Computed values

Task: estimate the optB88-vdW//rev-vdW-DF2 result for the reaction of adsorbed Hf(NH₂)I to give adsorbed Hf(HI)(NH) on a slab of HfN(100) terminated by Hf/N (remark: this method puts whole depositions too far uphill; the program warned about an electronic state).
Answer: reaction energy (each species adsorbed separately) 2.35 eV

Q: What does RPBE//rev-vdW-DF2 give for the reaction Ru(dmbd)(CO)3* + O* → Ru(CH3C(CH)C(CH2)CH3)(CO)3* + OH* on Ru(0001) precovered with 7.5 O per nm² (1.59 nm² cell, dmbd: 2,3-dimethylbutadiene) (remark: an adsorbed state may be short-lived)?
A: The activation barrier from the separately adsorbed reactants is 1.16 eV.

Task: estimate the transition-state theory with Eckart tunneling on r2SCAN-D4//ωB97X-D3(BJ) result for the ligand redistribution MoO₂Cl₂(g) + AlH(CH₃)₂(g) → MoH(O)₂Cl(g) + Al(CH₃)₂Cl(g) (remark: not checked against measurements; in ωB97M-V at 300 °C it's limited by collisions, so only an upper bound; overstated, as the saddle lies below the reactants).
Answer: log10 of the rate constant in cm³ molecule⁻¹ s⁻¹ (100 °C, high-pressure limit) -9.5, log10 of the rate constant in cm³ molecule⁻¹ s⁻¹ (200 °C, high-pressure limit) -9.4, log10 of the rate constant in cm³ molecule⁻¹ s⁻¹ (300 °C, high-pressure limit) -9.4 and log10 of the rate constant in cm³ molecule⁻¹ s⁻¹ (400 °C, high-pressure limit) -9.6

Task: estimate the ωB97X-D3(BJ) result for gaseous CrBr2⁻ (sextet, anion of: chromium dibromide).
Answer: harmonic wavenumber (mode 1 of 4 in ascending order) 65 cm-1, harmonic wavenumber (mode 2 of 4 in ascending order) 65 cm-1, harmonic wavenumber (mode 3 of 4 in ascending order) 162 cm-1 and harmonic wavenumber (mode 4 of 4 in ascending order) 306 cm-1

Task: estimate the ωB97M-V//ωB97X-D3(BJ) result for Cl⁻ production by DEA to gas-phase IrF₃Cl with IrF₃ as the neutral fragment (remark: not checked against measurements).
Answer: thermochemical threshold energy at 0 K -0.81 eV

Task: estimate the ωB97X-D3(BJ) result for gaseous ZrOBr⁺ (singlet, cation of: bromooxozirconium).
Answer: Hirshfeld charge on the Zr atom 1.34 e, Hirshfeld charge on the O atom -0.33 e and Hirshfeld charge on the Br atom -0.01 e

Q: What does ωB97X-D3(BJ) give for gaseous ZrCl3Br⁺ (doublet, cation of: bromotrichlorozirconium)?
A: The shortest Zr-Cl distance (center to ligand) is 2.263 Å, the longest Zr-Cl distance (center to ligand) is 2.355 Å, the Zr-Br distance is 2.580 Å, the smallest Br-Zr-Cl angle is 70 degrees, the largest Br-Zr-Cl angle is 115 degrees and the smallest Cl-Zr-Cl angle is 115 degrees.

Q: What does HSE06-D3(BJ)//r2SCAN+rVV10 give for the reaction [C10H22Si]H* + RuO4 → [C10H22Si]ORuO2(OH)* at a full inhibitor layer of (dimethylamino)dimethyl(octyl)silane (bound by SiMe2(nOct)(NMe2) + H* → SiC10H23* + C2H7N; 0.7 per nm²) on model SiOCH: methylated a-SiO₂, 2.8 Si-CH₃ nm⁻², 1.4 OH nm⁻² (simulation cell cross-section 1.45 nm²) (remark: not checked against measurements; one patch of a glass that a learned potential made; the slab may have a lower form)?
A: The reaction energy (from the separated reactants to the adsorbed products) is -1.68 eV.

Task: estimate the r2SCAN-D4//ωB97X-D3(BJ) result for the gas-phase dissociative ionization e⁻ + CrO2H(OiPr) → CrO2(OiPr) + H⁺ + 2 e⁻ (remark: not checked against measurements; the double hybrid and the other functionals disagree).
Answer: thermochemical threshold energy at 0 K 16.06 eV

Q: What does ωB97M-V//ωB97X-D3(BJ) give for dissociative electron ionisation of an isolated SF₅Cl molecule into SF₅⁺, atomic chlorine and 2 outgoing electrons (remark: not checked against measurements)?
A: The thermochemical threshold energy at 0 K is 12.11 eV.

Q: What does r2SCAN+rVV10 give for the etch step (*Ge)2(*SiCl)GeCl + HCl(g) → (*Ge)(*SiCl)GeCl2 + *GeH (HCl breaking the Ge-Ge back bond) on (2×1)-reconstructed Si₀.₅Ge₀.₅(100) surface with each dimer atom terminated by one chlorine atom (Ge site with initial bond lengths Ge–Cl 2.16 Å, Ge–Ge 2.44 and 2.45 Å, Ge–Si 2.47 Å, cleavage of the 2.45 Å bond, 1.22 nm² surface cell) (remark: one random arrangement of the alloy)?
A: The change in the cell's outward dipole (at the transition state, from the surface before the step) is 0.07 e Å, the Hirshfeld charge of the reacting Cl atom (at the transition state) is 0.03 e, the Hirshfeld charge of the reacting H atom (at the transition state) is 0.03 e and the change in the cell's outward dipole (with the products adsorbed, from the surface before the step) is -0.04 e Å.

Task: estimate the LAK on r2SCAN geometries result for an O atom (bonded to 3 In and 1 Zn; 3.14 Å from the defect) at an O vacancy holding one H (charge +1; as H on metal; the missing O was bonded to 1 In and 2 Zn; nearest metals Zn at 1.5 Å, Zn at 1.6 Å, In at 2.5 Å, Ga at 2.9 Å and Zn at 3.4 Å) in amorphous InGaZnO4 of low density (5.53 g/cm³) (remark: such values missed their lab check; a learned potential made the glass).
Answer: quadrupole coupling C_Q of ¹⁷O 2.80 MHz